Computed values

At the hybrid DFT (HSE06) level, AgHfSc₂ (space group P4/mmm) (remark: doubtful: it includes the strain energy of another functional's geometry) shows a formation energy from the elements of -0.1 eV atom⁻¹.
According to r²SCAN-L, IrNb₅ (space group Cmmm) has a formation energy from the elements of -0.3 eV atom⁻¹.